{"compound": "Si(001) 2x1 (rest of the surface covered with Cl)", "system": "reaction CH3* + H* → CH4(g) (recombinative desorption) at the two atoms of one dimer (Si-CH3 and Si-H), computational cell spanning 2.36 nm^2", "method": "r²SCAN+rVV10", "remark": "this method missed its lab check on barriers; the reference surface relaxed to a lower form", "activation energy [eV]": 2.84, "backward activation energy from the adsorbed product complex [eV]": 0.89}